Computed values

r²SCAN+rVV10 gives Ga_Si in tau4-FeAl3Si2 (Pbcn, orthorhombic) (substitution level 1/8) a substitution energy of 0.17 eV. HSE06@PBE predicts that MgZnSSe (R3m) has a computed band gap of 2.95 eV.